NbOBr₂ (space group No. 2) | r²SCAN | calculated Kane energy at the minimum direct band gap 0.05 eV
NaAsTe₂ (space group No. 166) | r2SCAN+rVV10 | calculated Kane energy at the minimum direct band gap 2.85 eV
In₂Te₅(I) (space group No. 9) | r2SCAN+rVV10 | calculated Kane energy at the minimum direct band gap 0.36 eV
HgSiSe3 (space group I-42d) | r2SCAN+rVV10 | calculated Kane energy at the minimum direct band gap 5.50 eV | calculated absorption onset relative to the band gap 0.15 eV